Simulation summary

* yttrium zirconium nitride (YZr2N3) in P-3m1: DFT-PBEsol B_0 235 GPa
* monoclinic In2Ge2O7: MACE-MPA-0 (machine-learned potential) E_form -1.79 eV per atom
* strontium palladium hydride (SrPdH6) in R-3m: DFT (r2SCAN) ε_s 12.6
* YIn4P5 in I-4m2: HISS calculated bandgap 1.80 eV
* BaAl2SiSe6 in P1: SOGGA11 hole effective mass m_h* harmonically averaged over directions 1.091 m_0
* SrPtSeO6 in P312: hybrid DFT (HSE06) calculated direct gap E_g,dir 4.048 eV
* intermetallic HfCoZnIn in Imm2: DFT-PBEsol atomic volume 15.6 Å³/atom
* Sr3Se2Te in P-3m1: PET-OMAD-S (machine-learned potential) E_form -1.96 eV per atom
* indium aluminum antimonide (InAl3Sb4) in Pmm2: DFT-PBEsol (remark: doubtful) average electronic part of the relative permittivity 13.05, n_∞ (orientational average) 3.612
* intermetallic Sr2Ca in I4/mmm: DFT-PBEsol ⟨v_F⟩ 2.481 10⁵ m/s, orientationally averaged unscreened plasma frequency 2.145 eV, ħω_p,ab 2.173 eV, unscreened plasma frequency along c 2.088 eV, mean ρ_0 × λ over crystal directions 21.31 10⁻¹⁶ Ω m², ρλ figure of merit for basal-plane transport 20.60 10⁻¹⁶ Ω m²
* zinc-blende SiGe in F-43m, +1% uniaxial strain along [110]: GFN1-xTB (tight binding) atomic volume 23.3 Å³/atom
* intermetallic RhNiAl2 in Cmmm: WC electronic density of states near the Fermi level (within about 0.2 eV) 0.531 states/eV per atom, ⟨v_F⟩ 5.086 10⁵ m/s